DFT results

When the reaction B2H6(g) → BH3* + BH3(g) (dissociative adsorption; one BH3 stays on the Ge atom) at the two atoms of one dimer (bare Ge and bare Si) on H/Ge(001)-(2×1), H-covered everywhere but the reaction site (2.56 nm² surface cell) is calculated with HSE06-D3(BJ)//r2SCAN+rVV10 with a ωB97M-V cluster correction (remark: not checked against measurements), the binding energy before reaction (negative if bound) is -0.33 eV and the ΔE_rxn from the separated reactants to the separated products is 0.16 eV.